1. Au2Ge (Fd-3m): rev-vdW-DF2 (remark: doubtful: it includes the strain energy of another functional's geometry) formation energy from the elements 0.23 eV/atom